Task: estimate the DFT-HSE06 result for the vacancy-carbon pair (V_N–C_Si) in beta-Si₃N₄ (remark: C_Si–v_N can rearrange into a lower defect).
Answer: binding energy (positive if they attract) (Fermi level at the valence band's top) 2.77 eV, binding energy (positive if they attract) (Fermi level at mid-gap) 2.69 eV and binding energy (positive if they attract) (between neutral defects) 2.47 eV